- NiGe (R-3m), (11-20) surface, 7.0 Å film: DFT (PBEsol) mean NN distance 2.404 angstrom, slab thickness between the outermost nuclei 5.744 angstrom, shortest interatomic distance 2.288 angstrom
- FeB-type MnB(001) slab, 6.2 Å film: DFT (PBE) mean NN distance 1.923 angstrom, slab thickness between the outermost nuclei 4.984 angstrom, shortest interatomic distance 1.703 angstrom
- PtCuAl2 (P21), (100) surface, 14.2 Å film: DFT (PBEsol) mean NN distance 2.490 angstrom, slab thickness between the outermost nuclei 13.31 angstrom, shortest interatomic distance 2.396 angstrom
- LaB6 (Pm-3m), (111) surface, 9.5 Å film: DFT (PBEsol) mean NN distance 1.829 angstrom, slab thickness between the outermost nuclei 7.875 angstrom, shortest interatomic distance 1.615 angstrom
- Bi2FeSe4 (R-3m), atomically thin sheet, 1 layer: rev-vdW-DF2 mean NN distance 2.765 angstrom, thickness d from the bottommost to the topmost atom 10.05 angstrom, lattice constant a 4.011 angstrom
- Co2NiSiGe(11-20) slab (P-6m2), 5.7 Å film: DFT (PBE) mean NN distance 2.338 angstrom, slab thickness between the outermost nuclei 4.019 angstrom, shortest interatomic distance 2.210 angstrom
- AlCuAg(11-20) slab (R3m), 4.3 Å film: DFT (PBE) mean NN distance 2.537 angstrom, slab thickness between the outermost nuclei 2.937 angstrom, shortest interatomic distance 2.399 angstrom
- PbBrI (R3m), atomically thin sheet, 3 layers: rev-vdW-DF2 mean NN distance 3.123 angstrom, thickness d from the bottommost to the topmost atom 16.98 angstrom, mean interlayer spacing ⟨d⟩ 6.701 angstrom
- LiCuS (P63/mmc), (11-20) surface, 7.8 Å film: DFT (r2SCAN) mean NN distance 2.279 angstrom, slab thickness between the outermost nuclei 6.611 angstrom, shortest interatomic distance 2.155 angstrom
- Zr2CN(110) slab (P4/mmm), 9.3 Å film: DFT (PBE) mean NN distance 2.241 angstrom, slab thickness between the outermost nuclei 7.065 angstrom, shortest interatomic distance 2.145 angstrom
- ZrN(10-10) slab (P63/mmc), 8.2 Å film: DFT (PBEsol) mean NN distance 2.232 angstrom, slab thickness between the outermost nuclei 6.706 angstrom, shortest interatomic distance 2.170 angstrom
- cubic InN(110) slab, 10.7 Å film: DFT (PBE) mean NN distance 2.147 angstrom, slab thickness between the outermost nuclei 9.037 angstrom, shortest interatomic distance 2.087 angstrom
- Sn4Cu3Au(10-10) slab (P-3m1), 11.0 Å film: DFT (PBE) mean NN distance 2.628 angstrom, slab thickness between the outermost nuclei 9.520 angstrom, shortest interatomic distance 2.510 angstrom
- BiCu(10-10) slab (P63/mmc), 11.3 Å film: DFT (PBEsol) mean NN distance 2.627 angstrom, slab thickness between the outermost nuclei 9.817 angstrom, shortest interatomic distance 2.491 angstrom
- CsI3(010) slab (Pnma), 17.0 Å film: DFT (PBEsol) mean NN distance 3.130 angstrom, slab thickness between the outermost nuclei 13.75 angstrom, shortest interatomic distance 2.880 angstrom
- ZnCu, film with its surfaces parallel to the (110) planes, about 8 Å thick, with Ti for the outermost Cu: DFT (PBE) mean NN distance 2.659 angstrom, thickness d from the bottommost to the topmost atom 7.810 angstrom, substituent–host NN distance in the slab 2.672 angstrom
- WNbS4 (Cm), atomically thin sheet, 3 layers: PBE+D3(BJ) mean NN distance 2.418 angstrom, thickness d from the bottommost to the topmost atom 14.99 angstrom, mean interlayer spacing ⟨d⟩ 5.912 angstrom
- GaNi2As(100) slab (Pmn21), 3.4 Å film: DFT (PBEsol) mean NN distance 2.330 angstrom, slab thickness between the outermost nuclei 2.597 angstrom, shortest interatomic distance 2.313 angstrom
- GeSiO4 (P21212), (010) surface, 7.0 Å film: DFT (PBE) mean NN distance 1.730 angstrom, slab thickness between the outermost nuclei 6.624 angstrom, shortest interatomic distance 1.650 angstrom
- GaTeCl (Pnnm), sheet, 3 layers: PBE+D3(BJ) mean NN distance 2.368 angstrom, thickness d from the bottommost to the topmost atom 19.50 angstrom, mean interlayer spacing ⟨d⟩ 7.166 angstrom
- CeRuPO (P4/nmm), (100) surface, 7.9 Å film: DFT (PBEsol) mean NN distance 2.255 angstrom, slab thickness between the outermost nuclei 5.982 angstrom, shortest interatomic distance 2.199 angstrom
- PtSb, film with its surfaces parallel to the (10-10) planes, about 11 Å thick, with Pb for the outermost Sb: DFT (PBE) mean NN distance 2.743 angstrom, thickness d from the bottommost to the topmost atom 9.744 angstrom, substituent–host NN distance in the slab 2.897 angstrom
- Nb2C(11-20) slab (P-3m1), 4.7 Å film: DFT (PBE) mean NN distance 2.098 angstrom, slab thickness between the outermost nuclei 2.975 angstrom, shortest interatomic distance 2.066 angstrom
- rock salt PbS(110) slab, 10.6 Å film: DFT (PBE) mean NN distance 2.874 angstrom, slab thickness between the outermost nuclei 8.278 angstrom, shortest interatomic distance 2.833 angstrom
- L10-ordered GaMn(110) slab, 3.8 Å film: DFT (PBE) mean NN distance 2.652 angstrom, slab thickness between the outermost nuclei 2.153 angstrom, shortest interatomic distance 2.652 angstrom
- SnGe2S3(11-20) slab (P3m1), 3.8 Å film: DFT (PBEsol) mean NN distance 2.475 angstrom, slab thickness between the outermost nuclei 2.291 angstrom, shortest interatomic distance 2.443 angstrom
- Bi, film with its surfaces parallel to the (11-20) planes, about 12 Å thick, with Sb for the outermost Bi: DFT (PBE) mean NN distance 2.920 angstrom, thickness d from the bottommost to the topmost atom 8.589 angstrom, substituent–host NN distance in the slab 3.085 angstrom
- orthorhombic IrSi(001) slab, 9.4 Å film: DFT (PBEsol) mean NN distance 2.385 angstrom, slab thickness between the outermost nuclei 8.258 angstrom, shortest interatomic distance 2.373 angstrom
- In3Lu(111) slab (Pm-3m), 10.4 Å film: DFT (PBEsol) mean NN distance 3.134 angstrom, slab thickness between the outermost nuclei 8.220 angstrom, shortest interatomic distance 3.093 angstrom
- AlB3N3P (Cm), (010) surface, 5.6 Å film: DFT (PBEsol) mean NN distance 1.546 angstrom, slab thickness between the outermost nuclei 4.827 angstrom, shortest interatomic distance 1.356 angstrom
- MoTiN(110) slab (Imma), 4.5 Å film: DFT (PBEsol) mean NN distance 1.952 angstrom, slab thickness between the outermost nuclei 2.981 angstrom, shortest interatomic distance 1.878 angstrom
- ordered Sc0.5In0.5N(010) slab (C2/m), 8.1 Å film: DFT (PBEsol) mean NN distance 2.171 angstrom, slab thickness between the outermost nuclei 6.485 angstrom, shortest interatomic distance 2.030 angstrom